First-principles data

ordered Ga0.125Al0.875P (No. 156), Li_i (q = 0), 48-atom simulation cell, with respect to the elemental phases by WC (remark: doubtful: it includes the strain energy of another functional's geometry) -> energy of formation 0.45 eV
Ti3Ge (No. 223), Ti_Ge (q = 0), 32-atom host supercell, Ge-rich regime by HSE06 hybrid DFT (remark: doubtful: it includes the strain energy of another functional's geometry) -> energy of formation 2.32 eV
KCaCl3 (No. 63), Cu_i (q = 0), 30-atom simulation cell, with respect to the elemental phases by r2SCAN meta-GGA (remark: doubtful) -> energy of formation 4.09 eV
K3ZrTa2O9 (No. 164), O_i (q = 0), 45-atom simulation cell, with respect to the elemental phases by HSE06 hybrid DFT (remark: doubtful: it includes the strain energy of another functional's geometry) -> energy of formation 1.57 eV
ordered TiSi0.75Ge0.25 (No. 10), Ti_Si (q = 0) (site 3 of 3), 32-atom simulation cell, with respect to the elemental phases by rMS-RPBEl (remark: doubtful: it includes the strain energy of another functional's geometry) -> energy of formation 0.69 eV
Sr2ZrTaO6 (No. 2), V_O (q = 0) (site 1 of 3), 30-atom simulation cell, with respect to the elemental phases by MS-B86bl (remark: doubtful: it includes the strain energy of another functional's geometry) -> energy of formation 6.21 eV
ordered Cd0.625Zn0.375Se0.25Te0.75 (No. 160), Se_i (q = 0), 48-atom simulation cell, with respect to the elemental phases by r2SCAN+SOC (remark: doubtful: it includes the strain energy of another functional's geometry) -> energy of formation 0.80 eV
Ti5Ga2C3 (No. 166), Ti_Ga (q = 0), 40-atom simulation cell, with respect to the elemental phases by MACE-MPA-0 (machine-learned potential) -> energy of formation 1.48 eV
Ca2Ag4Zn3Al (No. 115), V_Ag (q = 0) (site 2 of 3), 30-atom simulation cell, with respect to the elemental phases by HSE06 hybrid DFT (remark: doubtful: it includes the strain energy of another functional's geometry) -> energy of formation 0.61 eV
ordered GaP0.75Sb0.25 (No. 160), V_P (q = 0) (site 2 of 3), 32-atom simulation cell, with respect to the elemental phases by MS0 (remark: doubtful: it includes the strain energy of another functional's geometry) -> energy of formation 3.32 eV
AgCuTl2Cl6 (No. 139), Tl_Cl (q = 0) (site 1 of 2), 30-atom simulation cell, with respect to the elemental phases by PET-MAD-S 1.6 (machine-learned potential) (remark: doubtful: the cell's symmetry or starting geometry may have kept it from a lower structure) -> energy of formation -0.01 eV
cubic Laves phase YbFe2, Fe_Yb (q = 0), 24-atom host supercell, Yb-rich regime by HSE06 hybrid DFT (remark: doubtful: it includes the strain energy of another functional's geometry) -> energy of formation -4.02 eV
K2MgC2O6 (No. 166), H_i (q = 0), 33-atom simulation cell, with respect to the elemental phases by r2SCAN meta-GGA (remark: doubtful: it includes the strain energy of another functional's geometry) -> energy of formation 2.73 eV
InAl5 (No. 123), In_Al (q = 0) (site 3 of 3), 54-atom host supercell, In-rich regime by SevenNet-l3i5 (machine-learned potential) -> energy of formation 0.25 eV
In2Ga6N7As (No. 156), V_In (q = 0) (site 1 of 2), 48-atom simulation cell, with respect to the elemental phases by DFT-LDA (remark: doubtful: it includes the strain energy of another functional's geometry) -> energy of formation 5.39 eV
Rb2GeClBr3 (No. 71), V_Br (q = 0) (6-fold site), 35-atom simulation cell, with respect to the elemental phases by HSE06 hybrid DFT (remark: doubtful: it includes the strain energy of another functional's geometry) -> energy of formation 2.55 eV